1. Ca4GeSbF (#107), ion: Ca, by: vacancy, directions: 1: a learned potential (on structures that it relaxed and DFT didn't) Ca vacancy migration barrier from a machine-learned potential 0.67 eV